r2SCAN+D3(BJ) run on TiPt4S3Se7 (space group Cm, no. 8) finished: formation energy = -0.62 eV per atom
HSE06 run on Pd3In (space group Pm-3m, no. 221), palladium-site beryllium (Be(Pd)), 1 of 24 replaced finished: DOS within ~0.4 eV of EF = 0.343 states/eV per atom